α-cristobalite SiO2 (101) with silanol number αOH = 4.9 nm⁻² (single silanols), C atom (in C8H23HfN4; bonded to 3 H and N; C-N 1.45 Å; one of 2 alike) of the adsorbed product of the step O-Hf(NEtMe)3* + Me2NNH2 → O-Hf(NEtMe)2(NHNMe2)* + HNEtMe (earlier: Hf(NEtMe)4 binds at O-H and loses NEtMe as HNEtMe), surface coverage 0.61 nm⁻² | HSE06 ΔSCF on r²SCAN+rVV10 geometries (remark: not checked against measurements; the product may have lower forms) | core-level C 1s binding-energy shift (relative to C bonded to 3 H and N in gaseous Me2NNH2): -0.62 eV